{"compound": "rhombohedral Hf₂CTe", "space_group": "R3m", "method": "r²SCAN", "⟨q_Bader⟩(Hf) [e]": 1.70, "⟨q_Bader⟩(C) [e]": -2.27, "⟨q_Bader⟩(Te) [e]": -1.13}
{"compound": "hexagonal Ga₃CoY₃Ge₂", "space_group": "P6̄2m", "method": "r²SCAN", "⟨q_Bader⟩(Y) [e]": 1.59, "⟨q_Bader⟩(Co) [e]": -0.82, "⟨q_Bader⟩(Ga) [e]": -0.28, "⟨q_Bader⟩(Ge) [e]": -1.55}